RhPdPt$_2$ (No. 123) was studied in r2SCAN with spin–orbit coupling, where its magnetic anisotropy energy density equals 6.17 MJ/m³, its E$_{MCA}$ equals 2.3 meV per magnetic atom, its magnetocrystalline anisotropy field μ₀H_A equals 35 T, its κ (magnetic hardness) equals 6.22, its theoretical maximum energy product equals 40 kJ/m³ and its spin magnetization equals 0.45 T.